## Hg2Ir2O7(331) slab [#227]
r2SCAN+rVV10 results
specific surface energy: 1.53 J m⁻²